Ga₂ZnO₄ spinel was studied in DFT-r2SCAN, where its lattice constant a equals 8.328 Å. When it is measured, a = 8.323 Å (spinel).
the (100) Ba₂As surface [I4/mmm] (12.3 Å film) was studied in DFT-HSE06 (remark: doubtful: it includes the strain energy of another functional's geometry), where its surface energy equals 0.3 J/m2.
A 2D slab of RhTeBr [C2/m] (1 layer) was studied in rVV10, where its electron affinity equals 4.6 eV.
Within optB88-vdW, the (110) CuZr₂Hf surface [P4/mmm] (11.1 Å film) is found to have a density of states within about 0.2 eV of the Fermi level of 1.296 states/eV per atom.
Within DFT (LDA), Si₆C [R3m] is found to have a density of states within about 0.4 eV of the Fermi level of 0.106 states/eV per atom.
Within DFT (LDA), Hf₃Se₄Te₂ [P3m1] is found to have a density of states within about 0.4 eV of the Fermi level of 0.189 states/eV per atom.
Within DFT-r2SCAN, Co₄LaCaP₄ [P4/mmm] is found to have a lattice constant a of 3.834 Å and a lattice constant c of 10.21 Å.
Cd substituting for Al (site 5 of 6) in Al2AsSb [Pm] (8.33% Cd) was studied in rSCAN (remark: doubtful: the moment doesn't fit the electron count, so bands are partly filled on this k-mesh), where its calculated widest gap near the Fermi level equals 0.412 eV and its calculated gap between filled and empty levels equals 0.000 eV.
Within SevenNet-l3i5 (machine-learned potential), a neutral sulfur vacancy (site 2 of 4) in Zr₃S₄Te₂ [P3m1] (36-atom cell, from the pure elements) (remark: doubtful: it includes the strain energy of another functional's geometry) is found to have a formation energy of 3.3 eV.
Tl2LiMnH6 [P-3m1] was studied in r²SCAN+SOC, where its net magnetic moment equals 0.2 μB/atom.
Within HSE12, the (010) La₄N₂O₃ surface [C2/m] (3.7 Å film) is found to have a calculated band gap of 2.4 eV.
Within r²SCAN+rVV10+SOC, gallium substituting for gold in Au₁₂Ge [Im3̄] (1 in 24) is found to have a density of states within about 0.4 eV of the Fermi level of 0.320 states/eV per atom.
Within DFT-r2SCAN, Na substituting for Ca in Ca3InO [Pm-3m] (4.17% Na) (remark: doubtful: the k-mesh, or the interpolation on it, may be too coarse) is found to have a mean distance from the doped site to its 2 nearest neighbours of 2.552 Å.
Within DFT-r2SCAN, potassium substituting for strontium (site 2 of 2) in CoFe₂Sr₃O₉ [P3̄m1] (1 in 9) is found to have a substitution energy of 4.4 eV.
Within DFT-HSE06, the (100) Ga₂InAs₂Sb surface [I4̄m2] (8.4 Å film) is found to have an electron affinity of 3.8 eV.
Ga₃CuP₂Te₂ [P4̄m2] was studied in PET-MAD-S 1.6+D3(BJ) (machine-learned potential), where its volume equals 23 Å³/atom.
Within DFT-r2SCAN, neutral palladium on the bismuth site in BiGaPd₂Ti₂ [I4̄2d] (24-atom cell, from the pure elements) is found to have a formation energy of 1.9 eV.
Within DFT-r2SCAN, the (112̄0) Zn₂Cd₂Se₃Te surface [R3m] (6.3 Å film) is found to have an electron affinity of 3.8 eV.
The (101) surface of Hf5NbFe4 [P4/mmm] (6.1 Å film) was studied in DFT-PBEsol (remark: doubtful), where its density of states within about 0.2 eV of the Fermi level equals 1.177 states/eV per atom.
A neutral nitrogen vacancy (site 1 of 8) in Al₂Ga₅ScN₈ [Cm] (32-atom cell, from the pure elements) was studied in PET-OMat-S (machine-learned potential), where its formation energy equals 3.8 eV.
Within r²SCAN+SOC, neutral tantalum on the titanium site in TaTiSi [P31m] (27-atom cell) is found to have a density of states within about 0.4 eV of the Fermi level of 0.760 states/eV per atom.
Within optB88-vdW, the (100) ZnPdIrCa₂ surface [Imm2] (8.3 Å film) (remark: doubtful: it includes the strain energy of another functional's geometry) is found to have a surface energy of 1.3 J/m2.
Within DFT-HSE06, Al₂Co₃Mg [P4/mmm] (remark: doubtful: it includes the strain energy of another functional's geometry) is found to have a formation energy of -0.2 eV/atom.
Within DFT-PBEsol, lutetium substituting for lanthanum (next to 10 Ge and 2 Pt) in PtLa₂Ge₃ [Pmm2] (1 in 8) is found to have a substitution energy of 0.8 eV.